Calculated properties

Q: What does r²SCAN+rVV10 give for antipolar orthorhombic (Pbca) ZrO2 with N on 1.56% of the anion sites and H on 1.56% of the anion sites (unstrained Zr32O62NH supercell)?
A: The mean atomic charge of Zr from Bader analysis is 2.68 e, the mean atomic charge of O from Bader analysis is -1.35 e, the mean atomic charge of N from Bader analysis is -1.69 e and the mean atomic charge of H from Bader analysis is -0.64 e.

Q: What does r²SCAN+rVV10 give for ZrO2 (polar orthorhombic Pca2₁) doped with La on 6.25% of the cation sublattice and charge-balanced by vacancies on 1.56% of O sites ((111) film, +2% epitaxial strain, one Zr30La2O63 SQS supercell)?
A: The mean atomic charge of Zr from Bader analysis is 2.69 e.

Q: What does r²SCAN+rVV10 give for monoclinic P21/c ZrO2 with 6.25% cation-site Ga doping and 1.56% of O sites vacant for charge compensation (lattice-matched to the polar phase's (111) plane under +1% biaxial strain, own minimum-energy orientation, cation disorder from a single Zr30Ga2O63 SQS)?
A: The mean atomic charge of Zr from Bader analysis is 2.67 e.